Compound	Space group	Case	Theory	Remark	Result	measured
AsSc4Te4	C2/m, No. 12	neutral Te-site vacancy (V_Te) (4-fold site), supercell size: 27 atoms	HSE06	-	density of states N(E) averaged over approximately E_F ± 0.4 eV 0.368 states/eV per atom	-
AuMgPdZn(110)	F-43m, No. 216	11.1 Å thick film	LDA	doubtful	density of states N(E) averaged over approximately E_F ± 0.2 eV 0.362 states/eV per atom	-
ScSe2Y	P4/mmm, No. 123	neutral Se-on-Sc antisite (Se_Sc), 32-atom simulation cell, with respect to the elemental phases	HSE06	doubtful: it includes the strain energy of another functional's geometry	formation energy 0.05 eV	-
ordered Ba0.5Sr0.5RuO3	P6_3/mmc, No. 194	-	LDA	doubtful: it includes the strain energy of another functional's geometry	E_mix (ref. BaRuO3 and SrRuO3, both P63/mmc) -2.715 meV atom⁻¹	-
Sn2GeSi9	P1	In substituting for Sn (next to 2 Ge and 2 Si), 1 in 4	r²SCAN	-	a 3.930 Å; lattice constant b 6.959 Å; c lattice constant 10.60 Å; avg. dopant–NN distance (4 neighbors) 2.569 Å; volumetric strain based on volume per atom -0.147 %	-
AlCdLa3S7	P6_3, No. 173	neutral S-site vacancy (V_S) (site 2 of 3), 24-atom simulation cell, with respect to the elemental phases	r²SCAN	-	formation energy 3.02 eV	-
rock-salt MgSe	Fm-3m	-	LDA	-	threshold energy for strong absorption (10 per micrometer) 3.455 eV; reflectance (589 nm) 24.67 %; refractive index at 589 nm 2.974; k at 589 nm 0.004; refractive index at 193 nm 2.410; k at 193 nm 2.085	refractive index 2.48 (halite type, at 589 nm)
L12 Pb3U	-	neutral U-site vacancy (V_U), 32-atom host supercell, U-rich regime	BLYP	not the ground state; doubtful: it includes the strain energy of another functional's geometry	formation energy -0.95 eV	-
VPdAu	I4mm	(110) surface, 7.8 Å film	MACE-MPA-0 (machine-learned potential)	-	E_surf 1.48 J/m2	-
F6NbZn(11-20)	R-3, No. 148	10.5 Å thick film	PBEsol	-	workfunction 3.95 eV	-
CSi5Sn2(010)	Cm, No. 8	7.7 Å thick film	r²SCAN	-	E_surf 1.23 J/m2	-
hexagonal WSi2	P6222	Sc substituting for W, 1 in 9	PET-OMat-S (machine-learned potential)	-	substitutional energy -0.30 eV	-
Al2C4Ta5W	P-3m1, No. 164	-	OFR2	-	density of states N(E) averaged over approximately E_F ± 0.4 eV 0.314 states/eV per atom	-
KNaO4Zn3	Cm, No. 8	neutral Na-on-Zn antisite (Na_Zn) (site 2 of 3), 27-atom simulation cell, with respect to the elemental phases	r²SCAN	-	formation energy 1.39 eV	-
Al2GaLaO6	P-1, No. 2	-	PBEsol	doubtful	directional harmonic mean hole mass ⟨1/m_h*⟩⁻¹ 1.232 m0	-
ScSnTe	P4/nmm, No. 129	Ti atom occupying a Sc lattice site (Ti_Sc), 1/8 substitution	r2SCAN+SOC	-	substitutional energy 1.29 eV	-
SrTe3	P-42_1m, No. 113	-	HSE06	-	formation energy -0.90 eV atom⁻¹	-
Ba2Sb4Sn2Sr(010)	C2/m, No. 12	8.0 Å thick film	LDA	-	density of states N(E) averaged over approximately E_F ± 0.2 eV 0.271 states/eV per atom	-
Ti2Se3	R-3	Sn substituting for Ti (site 3 of 3), 25% Sn	WC	doubtful: the average over energy may be far from the value at the Fermi level itself, and can even change the other way	density of states N(E) averaged over approximately E_F ± 0.4 eV 0.683 states/eV per atom	-
Al2CoRu2(001)	I4/mmm, No. 139	14.0 Å thick film	LDA	-	E_surf 1.44 J/m2	-
tetragonal AlPt3	P4/mbm, No. 127	Sn atom occupying an Al lattice site (Sn_Al), 1/8 substitution	HSE06	-	density of states N(E) averaged over approximately E_F ± 0.4 eV 0.407 states/eV per atom	-
Ba2IrPdIn4	Amm2	(010) surface, 11.3 Å film	HSE06	doubtful: it includes the strain energy of another functional's geometry	E_surf 0.87 J/m2	-
BaCu2Ga5(010)	Immm, No. 71	7.1 Å thick film	r2SCAN+SOC	doubtful: it includes the strain energy of another functional's geometry	E_surf 0.96 J/m2	-
SnGe11	C222	Pb substituting for Sn, 1 in 4	GFN1-xTB (tight binding)	-	density of states N(E) averaged over approximately E_F ± 0.4 eV 0.073 states/eV per atom	-